First-principles data

With r2SCAN+rVV10, we obtain for Rb2GeBr6 (Fm-3m) a formation energy of -1.3 eV atom⁻¹.
Calculations on monoclinic Hg3TeSe2 (Cc, #9) with r2SCAN+rVV10 yield a formation energy of -0.2 eV atom⁻¹.